DFT results

PBE run on HfLi₂MoO₆ [R3, no. 146] finished: direction-averaged hole mass m_h (harmonic mean) = 1.991 m_0